First-principles data

Compound, Case, Functional, Remark, Result
amorphous oxide of In and Zn in the atomic ratio 2:1, "O atom (of a hydroxyl; neighbours In at 2.23 Å (which has 5 O), In at 2.25 Å (5 O), In at 2.29 Å (6 O); H at 0.993 Å; 0.99 Å from the defect) at interstitial H (charge +1; as a hydroxyl; nearest metals Zn at 2.3 Å, In at 2.6 Å, In at 2.7 Å, In at 2.8 Å and In at 3.0 Å), 1 eV broadening, energy scale calibrated to ZnO's measured peak", r²SCAN with a full core hole, not checked against measurements; a learned potential made the glass, "O K-edge XANES peak height (absolute cross section, peak 1 of 2) 0.84 Mb; cross section at the 2nd of 2 maxima in the O K-edge NEXAFS 1.30 Mb"
amorphous oxide of Ga and Zn in the atomic ratio 1:2, "O atom (neighbours Ga at 1.85 Å (which has 4 O), Ga at 1.91 Å (3 O), Zn at 1.94 Å (4 O); 3.21 Å from the defect) at an O vacancy (charge 0; the missing O was bonded to 3 Ga; nearest metals Ga at 1.4 Å, Ga at 1.7 Å, Ga at 2.4 Å, Zn at 3.4 Å and Zn at 3.7 Å), 1 eV broadening, energy scale calibrated to ZnO's measured peak", r²SCAN with half a core hole, not checked against measurements; a learned potential made the glass; includes a lasting rearrangement of the glass, σ_abs at the only O K-edge peak 1.20 Mb
"amorphous multicomponent oxide with In, Ga and Zn cations in a mole ratio of 3:1:1", "O atom (neighbours Zn at 2.10 Å (which has 4 O), In at 2.10 Å (5 O), In at 2.18 Å (5 O), In at 2.24 Å (6 O)), defect-free, quenched sample 5, 1 eV broadening, energy scale calibrated to ZnO's measured peak", LAK with a full core hole on r²SCAN geometries, not checked against measurements; a learned potential made the glass, "O K-edge XANES peak height (absolute cross section, peak 1 of 4) 0.96 Mb; cross section at the 2nd of 4 maxima in the O K-edge NEXAFS 0.67 Mb; O K-edge XANES peak cross-section (peak 3 of 4) 0.68 Mb; maximum cross-section of the 4th of 4 peaks in the O K-edge absorption spectrum 0.47 Mb"
melt-quenched amorphous InGaZnO4 (quench rate 3 K/ps), "O atom (neighbours Ga at 1.88 Å (which has 4 O), Ga at 1.90 Å (5 O), In at 2.10 Å (5 O)), defect-free, quenched sample 5, 1 eV broadening, energy scale calibrated to ZnO's measured peak", LAK with a full core hole on r²SCAN geometries, not checked against measurements; a learned potential made the glass, "O K-edge XANES peak height (absolute cross section, peak 1 of 2) 1.21 Mb; cross section at the 2nd of 2 maxima in the O K-edge NEXAFS 0.76 Mb"
"amorphous multicomponent oxide with In, Ga and Zn cations in a mole ratio of 2:1:2", "O atom (of a hydroxyl; neighbours Zn at 1.96 Å (which has 4 O), Zn at 2.01 Å (4 O), In at 2.28 Å (6 O); H at 0.981 Å; 0.98 Å from the defect) at interstitial H (charge +1; as a hydroxyl; nearest metals Zn at 2.5 Å, Zn at 2.5 Å, Ga at 2.5 Å, In at 2.7 Å and In at 3.2 Å), 1 eV broadening, energy scale calibrated to ZnO's measured peak", r²SCAN with a full core hole, not checked against measurements; a learned potential made the glass, σ_abs at the only O K-edge peak 1.60 Mb
amorphous oxide of In and Ga in the atomic ratio 1:2, "O atom (of a hydroxyl; neighbours Ga at 1.90 Å (which has 4 O), Ga at 2.15 Å (6 O), In at 2.59 Å (5 O); H at 0.986 Å; 0.99 Å from the defect) at interstitial H (charge +1; as a hydroxyl; nearest metals Ga at 2.3 Å, Ga at 2.7 Å, In at 2.7 Å, Ga at 2.8 Å and Ga at 2.9 Å), 1 eV broadening, energy scale calibrated to ZnO's measured peak", r²SCAN with a full core hole, not checked against measurements; a learned potential made the glass; includes a lasting rearrangement of the glass, "O K-edge XANES peak height (absolute cross section, peak 1 of 2) 0.83 Mb; cross section at the 2nd of 2 maxima in the O K-edge NEXAFS 1.19 Mb"
amorphous In2O3, "O atom (neighbours In at 2.07 Å (which has 6 O), In at 2.16 Å (6 O), In at 2.19 Å (6 O), In at 2.28 Å (7 O)), defect-free, quenched sample 6, 1 eV broadening, energy scale calibrated to ZnO's measured peak", LAK with a full core hole on r²SCAN geometries, not checked against measurements; a learned potential made the glass, "O K-edge XANES peak height (absolute cross section, peak 1 of 2) 1.37 Mb; cross section at the 2nd of 2 maxima in the O K-edge NEXAFS 0.89 Mb"
amorphous oxide of In and Ga in the atomic ratio 3:1, "O atom (of a hydroxyl; neighbours In at 2.16 Å (which has 5 O), In at 2.36 Å (7 O), In at 2.47 Å (6 O); H at 0.979 Å; 0.98 Å from the defect) at interstitial H (charge +1; as a hydroxyl; nearest metals In at 2.7 Å, In at 2.7 Å, In at 2.8 Å, In at 2.9 Å and In at 3.0 Å), 1 eV broadening, energy scale calibrated to ZnO's measured peak", LAK with a full core hole on r²SCAN geometries, not checked against measurements; a learned potential made the glass; includes a lasting rearrangement of the glass, "O K-edge XANES peak height (absolute cross section, peak 1 of 3) 1.07 Mb; cross section at the 2nd of 3 maxima in the O K-edge NEXAFS 1.37 Mb; O K-edge XANES peak cross-section (peak 3 of 3) 0.38 Mb"
amorphous oxide of In and Zn in the atomic ratio 5:1, "O atom (neighbours Zn at 1.99 Å (which has 4 O), In at 2.11 Å (6 O), In at 2.12 Å (5 O); 3.23 Å from the defect) at an O vacancy (charge 0; the missing O was bonded to 3 In and 1 Zn; nearest metals In at 2.0 Å, In at 2.2 Å, In at 2.5 Å, Zn at 3.3 Å and In at 3.5 Å), 1 eV broadening, energy scale calibrated to ZnO's measured peak", r²SCAN with half a core hole, not checked against measurements; a learned potential made the glass; it may ionize in a larger cell, "O K-edge XANES peak height (absolute cross section, peak 1 of 4) 1.22 Mb; cross section at the 2nd of 4 maxima in the O K-edge NEXAFS 0.76 Mb; O K-edge XANES peak cross-section (peak 3 of 4) 0.70 Mb; maximum cross-section of the 4th of 4 peaks in the O K-edge absorption spectrum 0.52 Mb"
amorphous In-Ga-Zn oxide (In:Ga:Zn = 2:1:3), "O atom (neighbours In at 2.00 Å (which has 6 O), In at 2.10 Å (6 O), In at 2.10 Å (5 O); 3.4 Å from the defect) at an O vacancy (charge 0; the missing O was bonded to 2 In and 2 Zn; nearest metals Zn at 1.6 Å, In at 1.7 Å, In at 2.4 Å, Zn at 2.4 Å and Zn at 3.7 Å), 1 eV broadening, energy scale calibrated to ZnO's measured peak", LAK with a full core hole on r²SCAN geometries, not checked against measurements; a learned potential made the glass, "O K-edge XANES peak height (absolute cross section, peak 1 of 3) 0.97 Mb; cross section at the 2nd of 3 maxima in the O K-edge NEXAFS 0.66 Mb; O K-edge XANES peak cross-section (peak 3 of 3) 0.74 Mb"
"amorphous multicomponent oxide with In, Ga and Zn cations in a mole ratio of 1:4:1", "O atom (of a hydroxyl; neighbours Ga at 1.97 Å (which has 4 O), Ga at 1.97 Å (5 O); H at 0.983 Å; 0.98 Å from the defect) at interstitial H (charge +1; as a hydroxyl; nearest metals Ga at 2.4 Å, Ga at 2.4 Å, Ga at 2.7 Å, In at 3.1 Å and Ga at 3.1 Å), 1 eV broadening, energy scale calibrated to ZnO's measured peak", r²SCAN with half a core hole, not checked against measurements; a learned potential made the glass, "O K-edge XANES peak height (absolute cross section, peak 1 of 2) 1.61 Mb; cross section at the 2nd of 2 maxima in the O K-edge NEXAFS 0.54 Mb"
"amorphous multicomponent oxide with In, Ga and Zn cations in a mole ratio of 5:1:6", "O atom (of a hydroxyl; neighbours In at 2.06 Å (which has 6 O), In at 2.42 Å (5 O); H at 0.983 Å; 0.98 Å from the defect) at interstitial H (charge +1; as a hydroxyl; nearest metals Ga at 2.4 Å, In at 2.6 Å, Zn at 2.9 Å, In at 3.1 Å and In at 3.2 Å), 1 eV broadening, energy scale calibrated to ZnO's measured peak", LAK with a full core hole on r²SCAN geometries, not checked against measurements; a learned potential made the glass, "O K-edge XANES peak height (absolute cross section, peak 1 of 4) 0.61 Mb; cross section at the 2nd of 4 maxima in the O K-edge NEXAFS 0.94 Mb; O K-edge XANES peak cross-section (peak 3 of 4) 1.07 Mb; maximum cross-section of the 4th of 4 peaks in the O K-edge absorption spectrum 0.31 Mb"